{"compound": "amorphous InGaZnO4 of low density (5.53 g/cm³)", "system": "Zn atom (bonded to 4 O; 2.87 Å from the defect) at interstitial H (charge +1; as a hydroxyl; nearest metals Ga at 2.4 Å, In at 2.7 Å, Ga at 2.8 Å, Zn at 2.9 Å and In at 3.5 Å)", "method": "DFT-r2SCAN", "remark": "not checked against measurements; a learned potential made the glass; without the cell's charged background, about 0.2 eV higher per unit of positive charge; with the core hole its sign may differ", "initial-state Zn 1s binding-energy shift (relative to its element's mean in the defect-free film) [eV]": 0.07, "initial-state Zn 1s binding-energy shift (relative to the same atom without the defect) [eV]": -0.06}